First-principles data

Crystal, Symmetry, Functional, Result
BaScZn4, P6/mmm, r2SCAN, Fermi-level DOS projected onto Ba 5d orbitals (per eV per Ba atom) 0.66; Fermi-level DOS projected onto Sc 3d orbitals (per eV per Sc atom) 0.92; Fermi-level DOS projected onto Zn 3d orbitals (per eV per Zn atom) 0.005
TaMn4Ru, F-43m, r2SCAN, Fermi-level DOS projected onto Ta 5d orbitals (per eV per Ta atom) 0.50; Fermi-level DOS projected onto Mn 3d orbitals (per eV per Mn atom) 0.58; Fermi-level DOS projected onto Ru 4d orbitals (per eV per Ru atom) 0.57
YbAl2Ge2, P-3m1, r2SCAN, Fermi-level DOS projected onto Yb 5d orbitals (per eV per Yb atom) 0.16; Fermi-level DOS projected onto Yb 4f orbitals (per eV per Yb atom) 1.14; Fermi-level DOS projected onto Al 3p orbitals (per eV per Al atom) 0.055; Fermi-level DOS projected onto Ge 4s orbitals (per eV per Ge atom) 0.013; Fermi-level DOS projected onto Ge 4p orbitals (per eV per Ge atom) 0.12
V3Ni4Pt4, Immm, r2SCAN, Fermi-level DOS projected onto V 3d orbitals (per eV per V atom) 1.22; Fermi-level DOS projected onto Ni 3d orbitals (per eV per Ni atom) 1.24; Fermi-level DOS projected onto Pt 5d orbitals (per eV per Pt atom) 0.35
LaSc3Pt2, Pmc21, r2SCAN, Fermi-level DOS projected onto La 5d orbitals (per eV per La atom) 0.76; Fermi-level DOS projected onto La 4f orbitals (per eV per La atom) 0.069; Fermi-level DOS projected onto Sc 3d orbitals (per eV per Sc atom) 0.57; Fermi-level DOS projected onto Pt 5d orbitals (per eV per Pt atom) 0.077
YbCo6Ge6, P6/mmm, r2SCAN, Fermi-level DOS projected onto Yb 5d orbitals (per eV per Yb atom) 0.21; Fermi-level DOS projected onto Yb 4f orbitals (per eV per Yb atom) 0.89; Fermi-level DOS projected onto Co 3d orbitals (per eV per Co atom) 0.69; Fermi-level DOS projected onto Ge 4s orbitals (per eV per Ge atom) 0.022; Fermi-level DOS projected onto Ge 4p orbitals (per eV per Ge atom) 0.16
Ti3GaCN, P-3m1, r2SCAN, Fermi-level DOS projected onto Ti 3d orbitals (per eV per Ti atom) 0.74; Fermi-level DOS projected onto Ga 4s orbitals (per eV per Ga atom) 0.015; Fermi-level DOS projected onto Ga 4p orbitals (per eV per Ga atom) 0.15; Fermi-level DOS projected onto C 2p orbitals (per eV per C atom) 0.037; Fermi-level DOS projected onto N 2p orbitals (per eV per N atom) 0.091
Li2ZrAs2, P-3m1, r2SCAN, Fermi-level DOS projected onto Zr 4d orbitals (per eV per Zr atom) 0.16; Fermi-level DOS projected onto As 4s orbitals (per eV per As atom) 0.001; Fermi-level DOS projected onto As 4p orbitals (per eV per As atom) 0.046
TiTaMo2, Fm-3m, r2SCAN, Fermi-level DOS projected onto Ti 3d orbitals (per eV per Ti atom) 1.14; Fermi-level DOS projected onto Ta 5d orbitals (per eV per Ta atom) 0.56; Fermi-level DOS projected onto Mo 4d orbitals (per eV per Mo atom) 1.19
La2Pt3Ge, Pmm2, r2SCAN, Fermi-level DOS projected onto La 5d orbitals (per eV per La atom) 0.50; Fermi-level DOS projected onto La 4f orbitals (per eV per La atom) 0.077; Fermi-level DOS projected onto Pt 5d orbitals (per eV per Pt atom) 0.22; Fermi-level DOS projected onto Ge 4s orbitals (per eV per Ge atom) 0.031; Fermi-level DOS projected onto Ge 4p orbitals (per eV per Ge atom) 0.60
Ba4Pd2Bi5, P2/m, r2SCAN+rVV10, Fermi-level DOS projected onto Ba 5d orbitals (per eV per Ba atom) 0.27; Fermi-level DOS projected onto Pd 4d orbitals (per eV per Pd atom) 0.21; Fermi-level DOS projected onto Bi 6s orbitals (per eV per Bi atom) 0.029; Fermi-level DOS projected onto Bi 6p orbitals (per eV per Bi atom) 0.49
Pd6PtCu5, P2/m, r2SCAN, Fermi-level DOS projected onto Pd 4d orbitals (per eV per Pd atom) 0.75; Fermi-level DOS projected onto Pt 5d orbitals (per eV per Pt atom) 1.25; Fermi-level DOS projected onto Cu 3d orbitals (per eV per Cu atom) 0.21
MgHfIrCu, F-43m, r2SCAN, Fermi-level DOS projected onto Hf 5d orbitals (per eV per Hf atom) 0.85; Fermi-level DOS projected onto Ir 5d orbitals (per eV per Ir atom) 0.53; Fermi-level DOS projected onto Cu 3d orbitals (per eV per Cu atom) 0.15
MnPd4Pt, Cmmm, r2SCAN, Fermi-level DOS projected onto Mn 3d orbitals (per eV per Mn atom) 0.14; Fermi-level DOS projected onto Pd 4d orbitals (per eV per Pd atom) 0.63; Fermi-level DOS projected onto Pt 5d orbitals (per eV per Pt atom) 0.68
Cr5Te2Se6, C2/m, r2SCAN, Fermi-level DOS projected onto Cr 3d orbitals (per eV per Cr atom) 0.19; Fermi-level DOS projected onto Te 5s orbitals (per eV per Te atom) 0.011; Fermi-level DOS projected onto Te 5p orbitals (per eV per Te atom) 0.31; Fermi-level DOS projected onto Se 4p orbitals (per eV per Se atom) 0.18
Ta2Ni4Zn3, P-3m1, r2SCAN, Fermi-level DOS projected onto Ta 5d orbitals (per eV per Ta atom) 1.06; Fermi-level DOS projected onto Ni 3d orbitals (per eV per Ni atom) 0.64; Fermi-level DOS projected onto Zn 3d orbitals (per eV per Zn atom) 0.012
La2Ni3PtSn4, P-4m2, r2SCAN, Fermi-level DOS projected onto La 5d orbitals (per eV per La atom) 0.79; Fermi-level DOS projected onto La 4f orbitals (per eV per La atom) 0.093; Fermi-level DOS projected onto Ni 3d orbitals (per eV per Ni atom) 0.62; Fermi-level DOS projected onto Pt 5d orbitals (per eV per Pt atom) 0.40; Fermi-level DOS projected onto Sn 5s orbitals (per eV per Sn atom) 0.038; Fermi-level DOS projected onto Sn 5p orbitals (per eV per Sn atom) 0.39
Cr3Ni2N, P4132, r2SCAN, Fermi-level DOS projected onto Cr 3d orbitals (per eV per Cr atom) 0.64; Fermi-level DOS projected onto Ni 3d orbitals (per eV per Ni atom) 0.80; Fermi-level DOS projected onto N 2p orbitals (per eV per N atom) 0.095
Sr2Mg5Ag4, Immm, r2SCAN, Fermi-level DOS projected onto Sr 4d orbitals (per eV per Sr atom) 0.90; Fermi-level DOS projected onto Ag 4d orbitals (per eV per Ag atom) 0.027
Nb6FeSn, Pm-3, r2SCAN, Fermi-level DOS projected onto Nb 4d orbitals (per eV per Nb atom) 1.03; Fermi-level DOS projected onto Fe 3d orbitals (per eV per Fe atom) 0.53; Fermi-level DOS projected onto Sn 5s orbitals (per eV per Sn atom) 0.033; Fermi-level DOS projected onto Sn 5p orbitals (per eV per Sn atom) 0.22
La2Ag5Zn5, Pmmm, r2SCAN, Fermi-level DOS projected onto La 5d orbitals (per eV per La atom) 1.41; Fermi-level DOS projected onto La 4f orbitals (per eV per La atom) 0.13; Fermi-level DOS projected onto Ag 4d orbitals (per eV per Ag atom) 0.051; Fermi-level DOS projected onto Zn 3d orbitals (per eV per Zn atom) 0.009
CdMo6S8, R-3, r2SCAN, Fermi-level DOS projected onto Cd 4d orbitals (per eV per Cd atom) 0.011; Fermi-level DOS projected onto Mo 4d orbitals (per eV per Mo atom) 1.02; Fermi-level DOS projected onto S 3p orbitals (per eV per S atom) 0.32
Ba2Pd6AuGe, C2/m, r2SCAN, Fermi-level DOS projected onto Ba 5d orbitals (per eV per Ba atom) 0.20; Fermi-level DOS projected onto Pd 4d orbitals (per eV per Pd atom) 0.18; Fermi-level DOS projected onto Au 5d orbitals (per eV per Au atom) 0.065; Fermi-level DOS projected onto Ge 4s orbitals (per eV per Ge atom) 0.041; Fermi-level DOS projected onto Ge 4p orbitals (per eV per Ge atom) 0.59
Rh9PdPt2, P4/mmm, r2SCAN, Fermi-level DOS projected onto Rh 4d orbitals (per eV per Rh atom) 1.53; Fermi-level DOS projected onto Pd 4d orbitals (per eV per Pd atom) 1.02; Fermi-level DOS projected onto Pt 5d orbitals (per eV per Pt atom) 1.04